DFT results

Q: What does r2SCAN give for NaZn2ScO4 (#160)?
A: The electron band mass is 0.40 m_e.

Task: estimate the r2SCAN result for BaO (#216).
Answer: electron band mass 0.42 m_e
When BaO (phase not stated) is measured, the electron mass is 0.59 m_e (600 K, Hall mobility).

Q: What does r²SCAN+rVV10 give for In2Te2S (#9)?
A: The electron band mass is 0.19 m_e.

Task: estimate the r²SCAN+rVV10 result for MnSbS2Br (#12).
Answer: electron band mass 0.52 m_e

Task: estimate the r²SCAN+rVV10 result for BaIn2Br4 (#59).
Answer: electron band mass 0.44 m_e

Task: estimate the r²SCAN+rVV10 result for YInS2 (#166).
Answer: electron band mass 0.98 m_e

Q: What does r²SCAN+rVV10 give for LiBaP (#194)?
A: The electron band mass is 0.45 m_e.

Task: estimate the r2SCAN result for LiSnN (#186).
Answer: electron band mass 0.44 m_e

Q: What does r²SCAN+rVV10 give for CaLu2Te4 (#10)?
A: The electron band mass is 0.36 m_e.

Q: What does r²SCAN, without spin-orbit coupling give for Ca3SbN (#194)?
A: The electron band mass is 0.54 m_e.

Q: What does r²SCAN+rVV10 give for P-Cu2WS4?
A: The electron band mass is 1.08 m_e.

Task: estimate the r2SCAN result for LiSi2N3 (#36).
Answer: electron band mass 0.78 m_e